Simulation summary

- CuInSeS [I2$_{1}$2$_{1}$2$_{1}$]: HSE06 + SOC number density of carriers of each sign without doping at 900 K 8e+16 per cm³
- RhSi3P3 [P21]: r²SCAN + SOC number density of carriers of each sign without doping at 600 K 2.5e+14 per cm³
- TlLuTe$_{2}$ [R$\bar{3}$m]: r²SCAN + SOC (remark: The undoped crystal's own electrons and holes change the coefficient by 10 μV/K or more up to 10¹⁸ per cm³ at 900 K, and the second set's often at heavier doping and lower temperature too. Those values hang on the gap, and on giving electrons and holes the same relaxation time. r2SCAN usually makes a gap too narrow. HSE06 gives these bands a gap of 0.79 eV) number density of carriers of each sign without doping at 300 K 8.1e+13 per cm³
- As$_{2}$Se$_{3}$ [P$\bar{1}$]: r²SCAN + SOC number density of carriers of each sign without doping at 600 K 1.3e+14 per cm³
- Cs$_{3}$BAs$_{2}$ [C2/c]: r²SCAN + SOC number density of carriers of each sign without doping at 900 K 2.2e+15 per cm³
- GeSbS [Pnna]: HSE06 + SOC number density of carriers of each sign without doping at 900 K 1.1e+15 per cm³
- LuAl3C3 [P63/mmc]: HSE06 + SOC number density of carriers of each sign without doping at 300 K 1.8e+13 per cm³
- MoSeS [P$\bar{6}$m2]: r²SCAN + SOC (remark: The undoped crystal's own electrons and holes change the coefficient by 10 μV/K or more up to 10¹⁸ per cm³ at 600 K and up to 10¹⁹ at 900 K, and the second set's often at heavier doping and lower temperature too. Those values hang on the gap, and on giving electrons and holes the same relaxation time. r2SCAN usually makes a gap too narrow. HSE06 gives these bands a gap of 0.97 eV) number density of carriers of each sign without doping at 300 K 1.5e+14 per cm³
- Ba$_{2}$MgAsP [Cmc2$_{1}$]: HSE06 + SOC number density of carriers of each sign without doping at 600 K 7.3e+13 per cm³
- WMo2Se6 [P3m1]: HSE06 + SOC number density of carriers of each sign without doping at 600 K 3.2e+14 per cm³
- La2GaN3 [C2/c]: r²SCAN + SOC number density of carriers of each sign without doping at 900 K 8e+14 per cm³
- Dion–Jacobson layered perovskite CsBa$_{2}$Nb$_{3}$O$_{10}$: r²SCAN + SOC number density of carriers of each sign without doping at 900 K 1.2e+15 per cm³